With G₀W₀@r2SCAN, before the exciton, we obtain for RuCd₂H₆ [R3̄, No. 148] a calculated band gap by G0W0, before the exciton of 3.82 eV.
Calculations on RbIO₃ [R3m, No. 160] with G₀W₀@r2SCAN, before the exciton yield a calculated band gap by G0W0, before the exciton of 5.11 eV.